When AlFI₂* on γ-TiAl(110) with Al termination is calculated with rev-vdW-DF2 (remark: some starts fell apart, so it may be short-lived), the shortest bond from adsorbate Al to surface Ti is 2.68 Å, the shortest bond from adsorbate Al to surface Al is 2.73 Å, the shortest bond from adsorbate F to surface Al is 1.88 Å, the shortest bond from adsorbate I to surface Al is 2.91 Å, the Al-F bond length within the adsorbate is 1.86 Å and the longest Al-I bond length within the adsorbate is 2.70 Å.